Computed values

When an In atom (bonded to 5 O; 3.60 Å from the defect) at an O vacancy holding one H (charge -1; as H on metal; the missing O was bonded to 1 In and 3 Ga; nearest metals In at 1.5 Å, Ga at 1.7 Å, Ga at 2.1 Å, Ga at 2.7 Å and Ga at 3.0 Å) in In-Ga-O in the amorphous phase (In:Ga at. ratio 1:1) is calculated with r²SCAN (remark: such values missed their lab check, which had only other elements; a learned potential made the glass; metals trap two of the electrons, and in HSE06 such forms are almost never as stable as charge +1; includes a lasting rearrangement of the glass), the quadrupole coupling C_Q of ¹¹⁵In is 350 MHz and the field-gradient asymmetry η is 0.30.
We ran rev-vdW-DF2 on the reaction CH3CH2OH* → CH3CHOH* + H* on Mo(110) precovered with 1.1 PhMe per nm² (1.75 nm² cell) (remark: this method missed its lab check on clean surfaces' barriers; any barrier to entering the layer is left out) and found that its energy of the transition state relative to the gas-phase reactant is -0.16 eV.
We ran r²SCAN+rVV10 on a shorted thin-film capacitor of wurtzite-structured GaN(0001) with N-terminated VN(111) as top and bottom electrodes (tFE = 8 cation layers, B1-VN strained to the FE lattice, abrupt monodomain model, layer 1 at the interface P points away from) (remark: not checked against measurements; an electrode reconstructed) and found that its out-of-plane polar cation-anion offset in cation plane 1 is 0.65 Å, its out-of-plane polar cation-anion offset in cation plane 2 is 0.64 Å, its out-of-plane polar cation-anion offset in cation plane 3 is 0.64 Å, its out-of-plane polar cation-anion offset in cation plane 4 is 0.64 Å, its out-of-plane polar cation-anion offset in cation plane 5 is 0.64 Å and its out-of-plane polar cation-anion offset in cation plane 6 is 0.64 Å.
When interstitial Al in amorphous La₂Hf₂O₇ (+1 charge state, average over supercells) is calculated with r²SCAN+rVV10 on r²SCAN geometries (remark: not checked against measurements; a learned potential made the glass; charge or spin leaves the guest in some cells; a lower path may be missing), the barrier to migrate 10 Å from its lowest site is 2.52 eV.
When the reaction HCOOH* → HCO* + OH* on Ir(211) precovered with 1.6 hfac per nm² (1.82 nm² cell, hfac: hexafluoroacetylacetonate) is calculated with RPBE//rev-vdW-DF2 (remark: the barrier may be too high, as the path starts above the reactants' lowest state), the activation barrier from the adsorbed reactant is 1.24 eV and the reverse activation barrier from the separately adsorbed products is 1.74 eV.
When an O vacancy (charge +2; 3.4 Å into the amorphous SiO2 from the interface; nearest its centre are O at 2.5 Å, Si at 2.6 Å and O at 3.1 Å) in a stack of (001)-oriented monoclinic HfO₂ on amorphous SiO₂ is calculated with PBEsol on HSE06 geometries (remark: atoms' shifts narrowly missed their lab check; one small model of the interface; atoms move off their sites), the initial-state O 1s binding-energy shift caused by the defect (one atom 2.5 Å from the defect's centre) is 2.52 eV, the initial-state Si 2p binding-energy shift caused by the defect (one atom 2.6 Å from the defect's centre) is 2.52 eV, the initial-state O 1s binding-energy shift caused by the defect (one atom 3.1 Å from the defect's centre) is 1.08 eV, the initial-state O 1s binding-energy shift caused by the defect (one atom 3.2 Å from the defect's centre, the lower in value of 2 sorts there) is -1.09 eV, the initial-state O 1s binding-energy shift caused by the defect (mean over 2 atoms 3.2 Å from the defect's centre, the higher in value of 2 sorts there) is 2.54 eV and the initial-state O 1s binding-energy shift caused by the defect (one atom 3.4 Å from the defect's centre) is 0.90 eV.
We ran r²SCAN on Mg incorporated on the Si sublattice next to B incorporated on the Si sublattice in 4H-SiC (P6₃mc, no. 186) (4H polytype, charge -2, C1 symmetry, local vibrational mode: the 2nd highest of 3, in a phonon gap) (remark: its lab check passed, but had no case like this) and found that its harmonic wavenumber is 667 cm-1 and its harmonic wavenumber (¹⁰B in place of ¹¹B at the defect's B) is 672 cm-1.
We ran r²SCAN+rVV10 on a shorted capacitor of polar (Pca21) Hf0.5Zr0.5O2 (001) between Ti-ended TiN(111) electrodes (8 cation planes thick, ordered alloy, rock-salt TiN strained to fit the film, abrupt single-domain model, polarization counted from cubic fluorite, with Ta in place of the metal of the electrode's first plane at its top interface, polarized away from the top interface, planes counted from the interface that the polarization points away from) (remark: not checked against measurements; the film became distorted at an interface) and found that its density of states at the Fermi level in cation plane 1 is 0.15 per eV per cation, its density of states at the Fermi level in cation plane 2 is 0.012 per eV per cation, its density of states at the Fermi level in cation plane 3 is 0.00088 per eV per cation, its density of states at the Fermi level in cation plane 4 is 0.00024 per eV per cation, its density of states at the Fermi level in cation plane 5 is 0.0012 per eV per cation and its density of states at the Fermi level in cation plane 6 is 0.015 per eV per cation.
When Rh incorporated on the Sn sublattice in rutile SnO₂ (P4₂/mnm, no. 136) (charge +1, spin 1, about D2h symmetry, nucleus: Rh with 6 O at 1.94 to 1.96 Å, part of the defect and with the most spin) is calculated with DD-PBE0 on HSE06 geometries, the net spin on the atom (in its Voronoi cell) is 1.166 electrons.
We ran r²SCAN molecular dynamics on the recoil ejection of TiO3 from the surface of initially bare TiN(100), then modified (N replaced by 2 O: 2.8 per nm²) (kick along the outward normal to the group TiO3 as a whole with ligands that it shared with its neighbours, which has 3 Ti-N and 8 O-Ti bonds to the surface and whose Ti lies 1.64 Å below the highest atom, 0.71 nm² cell at 0 K, one trajectory after a recoil of 19.26 eV) and found that its rise of the TiO3 (at 8.57 fs) is 0.520 Å, its rise of the TiO3 (at 17.62 fs) is 1.03 Å, its rise of the TiO3 (at 27.25 fs) is 1.50 Å, its rise of the TiO3 (at 39.85 fs) is 2.01 Å, its rise of the TiO3 (at 54.91 fs) is 2.50 Å and its rise of the TiO3 (at 76.51 fs) is 3.06 Å.
When Ir incorporated on the In sublattice in c-In₂O₃ (S₆ In site, +1 charge, spin-polarized with 1 unpaired electron(s)) is calculated with HSE06 (partly with r²SCAN force constants) + T-matrix (remark: not checked against measurements; the defect's scattering is probably a little low; a charged defect's resonance can depend on the cell's size; leaves out scattering by the defect's spin or reorientation), the lowest resonant phonon-scattering frequency (sharp or broad, from the scattering phase shifts) is 3.8 THz.
We ran HSE06-D3(BJ)//r²SCAN+rVV10 on the etch step (*Si)2(*SiF)SnF + F2(g) → (*Si)2SnF2 + *SiF2 (F2 breaking the Sn-Si dimer bond; Sn in place of the reacting Si atom) on Si(100)-(2×1), with one F on each dimer atom (1.18 nm² cell) (remark: not checked against measurements) and found that its reaction energy (from the separated reactants to the product) is -7.32 eV.
We ran r²SCAN+rVV10 on the reaction O-H* + AlEt3 → O-AlEt2* + C2H6 (first ligand exchange) on hydroxylated ZrO₂(1̄11) of the monoclinic phase, with 4.5 bridging OH groups per nm² (periodic cell with a 1.33 nm² cross section) (remark: not checked against measurements) and found that its reaction energy (from the separated reactants to the separated products) is -3.43 eV, its reaction energy (from the separated reactants to the adsorbed products, before desorption) is -3.67 eV and its desorption energy of the gaseous product is 0.23 eV.
When the band of the antisymmetric Hf-O stretch of O bonded to two Al and Hf (mixed with the skeletal bend at Al bonded to six O; the higher in wavenumber of 2 such; one mode per cell) at the reacting site after the step O-H* + (O)2HfCl2* → (O)3HfCl* + HCl (earlier: HfCl4 binds at O-H and loses Cl as HCl, then the grafted group loses Cl as HCl to another O-H) on hydroxylated α-Al2O3(0001), with 15.3 bridging OH per nm² (1.4 nm² cell) is calculated with rev-vdW-DF2 (remark: not checked against measurements; the product may have lower forms; less sure, as it couples to atoms that were held), the infrared intensity (per cell, field normal to the surface) is 6.0 km/mol.
When a near-interface titanium interstitial in SiO₂/Si(001) model 2 (1.0 Å into the Si from interface 1, bonded to 3 O + 1 Si at charge +2, bonded to 3 O + 1 Si at charge -1, Fermi level at the VBM of Si, against hcp Ti) is calculated with HISS (remark: one site in one model; a hybrid's energy for a metal is a doubtful reference; not checked against measurements), the formation energy (charge +1) is -1.59 eV, the formation energy (charge 0) is -0.06 eV and the formation energy (charge -1) is 0.51 eV.
We ran PBEsol on r²SCAN geometries on one impact of a neutral 75 eV Ar atom on fluorinated (1̄11) facet of m-HfO₂ carrying 18.3 F per nm² (normal incidence, aim point 0.1 Å from the highest-lying Hf, line–atom distances 0.54 Å (F, 1.8 Å above top) and 0.10 Å (Hf, at top), 0 K slab, at the peak of the force on the projectile) (remark: not checked against measurements; one trajectory, not a mean) and found that its potential energy (relative to the slab at rest and the projectile far away) is 21.35 eV.
When the reaction AlCpCl2* → AlCpCl* + Cl* on Al-terminated D023-ZrAl3(110) is calculated with harmonic transition-state theory on rev-vdW-DF2 (remark: this method missed its lab check on barriers), the log10 of the forward rate constant in s⁻¹ (200 °C) is 12.0, the log10 of the forward rate constant in s⁻¹ (300 °C) is 12.1, the log10 of the forward rate constant in s⁻¹ (400 °C) is 12.2, the log10 of the backward rate constant in s⁻¹ (300 °C, per site at unit coverages) is 11.5 and the log10 of the reaction probability per collision from the gas (300 °C) is 0.0.
We ran r²SCAN+rVV10 on the reaction O-W(NtBu)2(NMe2)* + O3 → O-W(NtBu)2(NMeCH2-OOOH)* (oxidant's insertion; following O-H* + W(NtBu)2(NMe2)2 → O-W(NtBu)2(NMe2)* + HNMe2; the grafted W is bonded to one O of the surface) on OH-terminated α-cristobalite SiO₂(101), 4.9 single SiOH/nm² (1.63 nm² slab cell) (remark: an electron probably moves on adsorption; the surface has already gained unpaired spins) and found that its zero-point correction to the activation barrier (from the adsorbed state) is -0.15 eV and its zero-point correction to the adsorption energy before reaction is 0.05 eV.
We ran binary-encounter-Bethe (BEB) theory on G0W0 levels//ωB97X-D3(BJ) on gaseous P(NH2)(OtBu)2 (name: aminobis(tert-butoxy)phosphine) (remark: not checked against measurements) and found that its electron-impact ionization rate coefficient (Maxwellian electrons, kT = 2 eV) is 7.3e-16 m³/s, its electron-impact ionization rate coefficient (Maxwellian electrons, kT = 3 eV) is 6e-15 m³/s, its electron-impact ionization rate coefficient (Maxwellian electrons, kT = 5 eV) is 4.1e-14 m³/s and its electron-impact ionization rate coefficient (Maxwellian electrons, kT = 10 eV) is 2.2e-13 m³/s.
When an In atom (bonded to 5 O and 1 H; to 5 O without the defect; 1.93 Å from the defect) at interstitial H (charge -1; as H on metal; nearest metals In at 1.9 Å, In at 1.9 Å, Ga at 3.2 Å, Ga at 3.3 Å and Ga at 3.3 Å) in amorphous In-Ga-Zn oxide (In:Ga:Zn = 3:1:1) is calculated with r²SCAN (remark: not checked against measurements; a learned potential made the glass; usually not the lowest form at this charge; without the cell's charged background, about 0.2 eV higher per unit of positive charge; with the core hole its sign may differ), the initial-state In 1s binding-energy shift (relative to its element's mean in the defect-free film) is 0.20 eV and the initial-state In 1s binding-energy shift (relative to the same atom without the defect) is -0.18 eV.
We ran PBEsol ΔSCF on r²SCAN+rVV10 geometries on a C atom (bonded to 3 H and N; one of 6 alike) of intact adsorbed SiH(NMe2)3 on bare cubic TaN(100), distorted (coverage 0.65 per nm²) (remark: its lab check passed, but had no case like this; the thin slab distorts; the surface is metastable, as it has a lower form; the slab is probably too thin, so it may be 0.4 eV off; the hole is probably overscreened in this small cell; a charge-transfer final state, so the main line may lie higher) and found that its core-level C 1s binding energy (from the Fermi level, calibrated to one measured line) is 286.93 eV.
When vanadium incorporated on the Al sublattice in AlN (charge -1, spin 3/2, about C1 symmetry, nucleus: Al with 4 N at 1.83 to 1.91 Å, 3.11 Å from the atom with the most spin) is calculated with r²SCAN on HSE06 geometries, the quadrupole coupling eQVzz/h of ²⁷Al is -5.00 MHz and the net spin on the atom (in its Voronoi cell) is 0.033 electrons.
We ran rev-vdW-DF2 on Ru in place of one Si atom in the top plane of the Si/Ti-terminated TiSi(210) surface (axes b < c < a) and found that its height of Ru above the clean surface's top atoms is 0.14 Å, its displacement of Ru from the lattice site is 0.15 Å, its distance from Ru to the nearest Ti is 2.41 Å, its distance from Ru to the nearest Si is 2.50 Å, its Bader charge of Ru is -1.23 e and its largest displacement of a host atom is 0.18 Å.
When S-substitutional Zn in freestanding ML 2H-MoS₂ is calculated with HSE06 (remark: a lower bound, as the guest's own compounds aren't counted; not checked against measurements), the formation energy when neutral (Mo-rich, with Zn from hcp Zn) is 1.84 eV and the formation energy when neutral (S-rich, with Zn from hcp Zn) is 3.30 eV.
We ran rev-vdW-DF2 on the reaction CHNH2* → NH2* + CH* on Si/Ti-terminated Ti5Si3(0001) (remark: not checked against measurements; the program warned about an electronic state) and found that its reaction energy (each species adsorbed separately) is -1.07 eV.
We ran ωB97X-D3(BJ) on the TS for gas-phase activation of Cl₂ by RhCl(CO) via oxidative addition to form RhCl₃(CO) (S = 0 pathway) (remark: spin-contaminated) and found that its magnitude of the imaginary frequency is 23 cm-1, its total Hirshfeld charge on the first reactant's atoms is 0.30 e and its magnitude of the net spin population on the first reactant's atoms is 0.88.
When an In atom (bonded to 6 O; 3.21 Å from the defect) at an O vacancy holding two H (charge +2; as one H on metal and a hydroxyl; the missing O was bonded to 2 In and 2 Zn; nearest metals In at 2.1 Å, In at 2.2 Å, Zn at 2.6 Å, Zn at 3.1 Å and Zn at 3.2 Å) in amorphous In-Ga-Zn oxide (In:Ga:Zn = 2:1:3) is calculated with HSE06 on r²SCAN geometries (remark: such values missed their lab check, which had only other elements; a learned potential made the glass), the quadrupole coupling C_Q of ¹¹⁵In is 288 MHz.
We ran HSE06 on a single O vacancy near where noncrystalline Al₂O₃ meets the (112̄0) face of ZnO (4.2 Å from interface 2 in a-Al₂O₃, coordinated by 3 Al) (remark: one site in one model) and found that its net spin moment (charge state +2) is 0.00 μB and its shortest distance across the vacancy, Al-Al (charge state +2) is 3.24 Å.
When interstitial O near the interface of amorphous HfO2 on amorphous Al2O3 (5.5 Å into the amorphous Al2O3 from interface 1, bonded to 1 Al + 1 O at charge +1, bonded to 3 Al at charge -2) is calculated with r²SCAN (remark: one site in one model; shallow levels aren't counted), the stable charge with the Fermi level at the VBM of amorphous HfO2 is 0.00 e and the stable charge with the Fermi level at the CBM of amorphous HfO2 is -2 e.
When a bilayer of H-MoSTe (S-Mo-Te from the bottom) on H-MoSTe (Te-Mo-S from the bottom) sliding from AbA BaB to AbA CbC stacking (stacking sequence read from the bottom up, capital letters denote anions) is calculated with rev-vdW-DF2 (remark: not checked against measurements), the lattice constant (fixed at the lone layer's) is 3.342 Å.
We ran DD-PBE0 on HSE06 geometries on Zn incorporated on the Ga sublattice next to B incorporated on the Ga sublattice in GaN (charge 0, spin 1/2, about C1 symmetry, nucleus: Ga with 4 N at 1.89 to 1.95 Å, 1.94 Å from the atom with the most spin) and found that its quadrupole coupling eQVzz/h of ⁶⁹Ga is -19.1 MHz and its net spin on the atom (in its Voronoi cell) is -0.004 electrons.
We ran r²SCAN on r²SCAN+rVV10 geometries on a C atom (bonded to H, 2 C and Hf; one of 5 alike) of intact adsorbed HfCp(NMe2)3 on bare Pd(111) (coverage 0.95 per nm²) and found that its Bader charge of C (ground state) is -0.15 e and its range of the initial-state C 1s shifts over the like atoms (highest less lowest) is 0.11 eV.